{"formula": "V2BrCl3", "sg": "C2/m", "xc": "r2SCAN+U+rVV10", "hole DOS mass m_dh [m_e]": 8.2, "valence band effective density of states N_v at 300 K [cm^-3]": 5.9e+20, "energy offset ΔE to the next same-spin valence band [eV]": 0.02}
{"formula": "PuTlRbSe3", "sg": "P21/m", "xc": "r2SCAN+rVV10", "hole DOS mass m_dh [m_e]": 4.8, "valence band effective density of states N_v at 300 K [cm^-3]": 2.6e+20, "energy offset ΔE to the next same-spin valence band [eV]": 0.05}